First-principles data

Formula, Symmetry, System, Theory, Remark, Minimum incident Xe ion energy to transfer the threshold displacement energy (any surviving defect) [eV], Electron beam energy threshold for any lasting displacement damage [keV]
SiO₂, -, "primary Si recoil, α-quartz structure, bonded to 4 O, 180-atom cell at 0 K, kicked about 3° off the line of one of its bonds, away from that neighbour, 66° from pointing at a bonded neighbour, 68° from the c axis, on a line that passes 1.4 Å from the Si atom 4.7 Å ahead", r2SCAN molecular dynamics, this method missed its lab check in oxides; from the kinematics of one head-on collision with a free atom, 64.4, 355
AlN, #186, "primary N recoil, wurtzite structure, bonded to 4 Al, 192-atom cell at 0 K, kicked about 3° off the line of one of its bonds, away from that neighbour, 68° from pointing at a bonded neighbour, 106° from the c axis, on a line that passes 1.4 Å from the N atom 4.1 Å ahead", r2SCAN molecular dynamics, not checked against measurements; from the kinematics of one head-on collision with a free atom, 62.0, 123
SiC, #216, "primary C recoil, bonded to 4 Si, 184-atom cell at 0 K, kicked about 3° off [111], 68° from pointing at a bonded neighbour, on a line that passes 1.6 Å from the Si atom 3.2 Å ahead", r2SCAN molecular dynamics, not checked against measurements; from the kinematics of one head-on collision with a free atom, 64.1, 98.4
Si₃N₄, -, "primary N recoil, β-Si3N4 structure, off the threefold axes, bonded to 3 Si, 182-atom cell at 0 K, kicked about 3° off [-1010], 55° from pointing at a bonded neighbour, on a line that passes 0.5 Å from the N atom 4.1 Å ahead", r2SCAN molecular dynamics, not checked against measurements; from the kinematics of one head-on collision with a free atom, 47.1, 95.7
SiGe, F-43m, "recoiling Ge atom, bonded to 4 Si, 144-atom cell at 0 K, kicked about 3° off [-1-1-1], 3° from pointing at a bonded neighbour, on a line that passes 0.1 Å from the Si atom 2.4 Å ahead", r2SCAN molecular dynamics, not checked against measurements; from the kinematics of one head-on collision with a free atom, 12.4, 293
Al₂O₃, -, "primary O recoil, corundum structure, bonded to 4 Al, 190-atom cell at 0 K, kicked along [1 -0.64 -0.36 -0.5], 54° from pointing at a bonded neighbour, on a line that passes 0.7 Å from the O atom 2.6 Å ahead", r2SCAN molecular dynamics, this method missed its lab check in oxides; from the kinematics of one head-on collision with a free atom, 80.3, 191